{"compound": "reaction MoH2(EtCp)2* → MoH2(cyclo[C(CH2CH2)CHCHCHCH])(EtCp)* + H* on Mo(110) precovered with 9.1 O per nm²", "system": "simulation cell of 1.75 nm² in the surface plane", "method": "harmonic transition-state theory on r²SCAN+rVV10//rev-vdW-DF2", "remark": "the same calculation in rev-vdW-DF2 missed its lab check on clean surfaces' barriers; may be too fast, as any rise to the separated fragments isn't counted", "log10 of the reactive sticking coefficient at 300 °C, neglecting site blocking by the layer": 0.0}
{"compound": "h-BN-like Zn0.67Mg0.33O with 8.33% Ga and 4.17% compensating vacancies on the cation sublattice, constrained to be planar", "system": "stress-free, Zn26Mg16Ga4O48 SQS supercell, one configuration", "method": "r²SCAN", "remark": "not checked against measurements", "energy above the wurtzite phase [meV per formula unit]": 15.6}
{"compound": "reconstructed F-terminated amorphous Al2O3", "system": "one impact of a neutral 50 eV Ar atom, along the surface normal, aimed 0.1 Å off the outermost atom (F), line of flight 0.07 Å from F located 1.3 Å above the top and 0.98 Å from Al at the top, substrate at 0 K, depths positive below the host's highest atom, negative above", "method": "r²SCAN molecular dynamics", "remark": "one trajectory, not a mean; a learned potential made the glass", "slab KE at t = 0.8 fs [eV]": 0.00, "slab KE at t = 5 fs [eV]": 0.00, "slab KE at t = 9.2 fs [eV]": 0.05, "slab KE at t = 14.3 fs [eV]": 4.05, "slab KE at t = 16.2 fs [eV]": 9.73, "slab KE at t = 22.5 fs [eV]": 37.17}
{"compound": "tetragonal P42/nmc phase of HfO2 with sulfur on 6.25% of the anion sites", "system": "unstrained Hf32O60S4 supercell", "method": "HSE06", "remark": "not checked against measurements; the tetragonal cell is distorted, and is tetragonal only on average", "calculated electronic band gap (counting any defect levels) [eV]": 4.46}
{"compound": "uncovered (111) face of copper", "system": "C atom (bonded to 3 H and O; one of 2 alike) of intact adsorbed SiMe2(OMe)2, surface coverage 1.14 nm⁻²", "method": "r²SCAN+rVV10", "internuclear distance of the carbon-hydrogen bond [angstrom]": 1.09, "internuclear distance of the carbon-oxygen bond [angstrom]": 1.43, "vertical position with respect to the top non-H surface atom prior to adsorption [angstrom]": 2.9}
{"compound": "reaction WOCl4(g) + 2/3 CH3CH2OH(g) → W(s) + 1/3 CO2(g) + CO(g) + 4 HCl(g)", "method": "optB88-vdW//rev-vdW-DF2", "remark": "this method missed its lab check, putting depositions too far uphill", "ΔE_elec of reaction [eV]": 3.87, "ΔG at 200 °C with each gas at 1 bar [eV]": 1.04, "ΔG at 300 °C with each gas at 1 bar [eV]": 0.55, "ΔG at 400 °C with each gas at 1 bar [eV]": 0.05}
{"compound": "non-crystalline Ga-Zn oxide of metal composition Ga:Zn = 1:2", "system": "Ga atom (neighbours O at 1.89, 1.91, 1.95, 1.98 and 1.99 Å; nearest metal Zn at 2.76 Å; 4.26 Å from the defect) at an O vacancy holding one H (charge 0; as H on metal; the missing O was bonded to 1 Ga and 3 Zn; nearest metals Ga at 2.0 Å, Zn at 2.0 Å, Zn at 2.3 Å, Zn at 2.4 Å and Ga at 3.6 Å)", "method": "r²SCAN", "remark": "a learned potential made the glass; this form is never the stable one in HSE06", "s-orbital spin population in the atom's PAW sphere [electrons]": 0.002, "on-site p spin magnetisation within the PAW radius [electrons]": 0.001, "d-projected spin population within the atomic PAW sphere [electrons]": 0.001}
{"compound": "H3PO4-induced splitting of the Si–N bond in a water-solvated silicon nitride cluster (Si(NHSiH3)(NH2)2-NH2)", "system": "3 extra explicit H2O, [etchant] = 1 M, associative pathway", "method": "ωB97M-V/SMD//B3LYP-D4", "remark": "this method missed its lab check; in ωB97M-V/SMD it lies below a neighboring minimum, so is no barrier from that side", "free energy of the second transition state (2 hydrogen transfers) with respect to the isolated reactants at 25 °C [kJ/mol]": -19.0}
{"compound": "orthorhombic IrSi (iridium monosilicide)", "space_group": "#62", "system": "magnesium diffusing by the vacancy mechanism, substitutional on the Si site, paired with a Si vacancy, b < a < c setting", "method": "PBEsol on r²SCAN geometries", "remark": "not checked against measurements", "vacancy–solute binding energy, positive for attraction [eV]": 0.25}
{"compound": "aqueous conversion of [Ag(C10H12N2O8)(H2O)]³⁻ (roughly trigonal bipyramidal, singlet, ligand bound by 2 amine N and 2 carboxyl O) to [Ag(C10H12N2O8)]³⁻ (trigonal prismatic, singlet, ligand bound by 2 amine N and 4 carboxyl O)", "system": "balanced by liquid water; ligand, in any protonation state: ethylenediaminetetraacetate", "method": "LC-ωPBE-D3(BJ)/SMD//B3LYP-D4 with no outer waters", "remark": "not checked against measurements", "standard-state Gibbs free energy change (25 °C) [kJ/mol]": -10.1}
{"compound": "C", "space_group": "Fd-3m", "system": "Mg on C's site next to Si on C's site, charge -1, spin 1/2, about Cs symmetry, nucleus: C with 4 C at 1.49 to 1.58 Å, 2.2 Å from the atom with the most spin, mean of 2 alike", "method": "DD-PBE0 on HSE06 geometries", "¹³C isotropic hyperfine parameter a_iso [MHz]": 37.9, "b(¹³C) (where A∥ = a + 2b) [MHz]": 1.55, "net spin within the atom's Voronoi cell [electrons]": 0.019}
{"compound": "cubic MgO (magnesium oxide)", "space_group": "#225", "system": "O primary knock-on atom (PKA), PKA coordinated by 6 Mg, 184-atom supercell, 0 K, recoil direction [0.63 1 -0.58], 40° from the direction to a bonded neighbor, impact parameter 0.9 Å with the Mg atom 3.5 Å ahead, single trajectory, PKA energy 81 eV", "method": "r²SCAN molecular dynamics", "PKA displacement magnitude Δr(t = 2.52 fs) [angstrom]": 0.78, "PKA displacement magnitude Δr(t = 3.62 fs) [angstrom]": 1.11, "PKA displacement magnitude Δr(t = 5.5 fs) [angstrom]": 1.65, "PKA displacement magnitude Δr(t = 8.3 fs) [angstrom]": 2.42, "PKA displacement magnitude Δr(t = 12.49 fs) [angstrom]": 3.20, "PKA displacement magnitude Δr(t = 18.54 fs) [angstrom]": 3.94}
{"compound": "isolated Cl2 molecule on an unsupported h-BN monolayer containing a 13-atom pore (three rings around one B) with one H on each of the 9 rim atoms", "system": "at the physisorption minimum", "method": "HSE06-D3(BJ) on r²SCAN+rVV10 geometries", "calculated band gap at Γ for a periodic sheet of 92 atoms [eV]": 2.33}
{"compound": "hydroxylated anatase TiO2(001), with 4.7 terminal OH per nm²", "system": "C atom (bonded to 3 H and C) of intact adsorbed HexSH, coverage 0.78 per nm²", "method": "PBEsol ΔSCF on r²SCAN+rVV10 geometries", "remark": "its lab check passed, but had no case like this; the real surface's full reconstruction is left out", "C 1s core ionization energy (relative to the vacuum level of the surface with no adsorbate, calibrated using one experimental peak) [eV]": 289.76}
{"compound": "metal-ferroelectric-metal stack of (111)-oriented Pca2_1 Hf0.5Zr0.5O2 and Rh(111) electrodes at zero bias", "system": "6 cation planes thick, ordered alloy, fcc Rh strained to fit the film, abrupt single-domain model, polarization counted from cubic fluorite, with 1 O removed for each outermost cation at its top interface, polarized toward the top interface", "method": "PBEsol with a finer k-mesh on r²SCAN+rVV10 geometries", "remark": "the same calculation in HSE06 missed its lab check", "electron Schottky barrier height with polarization pointing away from the interface [eV]": 1.66, "electron SBH at the interface on the head side of the polarization vector [eV]": 1.17, "depth of the valence-band maximum below the electrode Fermi level (P away from the interface) [eV]": 2.34, "hole injection barrier at the electrode to which the polarization points [eV]": 2.83}
{"compound": "cubic Sc2O3", "space_group": "Ia-3", "system": "interstitial Au, with the pure elements as reservoirs", "method": "rev-vdW-DF2 with HSE06 band edges", "remark": "a lower state may be missing; not checked against measurements", "formation energy (EF = Eg/2) [eV]": 5.52, "q minimizing the formation energy E_f(q) at EF = Eg/2 above the VBM [e]": 1}